With r²SCAN, we obtain for SrGa3Si (I4mm, tetragonal) an unscreened plasma energy averaged over polarisation directions of 5.171 eV, a bare in-plane plasma frequency ω_p,ab of 6.105 eV, a c-axis Drude plasma frequency of 2.379 eV, a directionally averaged resistivity–mean free path product of 20.64 10⁻¹⁶ Ω m², a ρλ figure of merit for basal-plane transport of 15.33 10⁻¹⁶ Ω m² and a ρ_0λ along c of 67.20 10⁻¹⁶ Ω m². With r2SCAN-L, we obtain for MoRhCu (Imm2) a mean atomic volume of 14 Å³/atom. Calculations on Ca2AuCuP2 (P-6m2, hexagonal) with v2-sregTM yield an electronic DOS in a window of about ±0.2 eV centered on the Fermi energy of 0.206 states/eV per atom. Calculations on CrB-type VB ((100)-plane biaxial strain: +2.4%) with AM05 yield a lowest zone-center optical phonon frequency (negative if imaginary) of 282.5 cm⁻¹. With SCAN+rVV10, we obtain for Sr3Ca5As4 (C2, monoclinic) a calculated bandgap of 0.0 eV. With HISS, we obtain for CaMgRb2I6 (Pm, monoclinic) a calculated bandgap of 4.4 eV. With PBEsol, we obtain for Nb5W3 (P4/mmm, tetragonal) a mean atomic volume of 17 Å³/atom. With r2SCAN+D3(BJ), we obtain for ScFBrI (R3m, rhombohedral) a calculated smallest direct gap of 1.884 eV.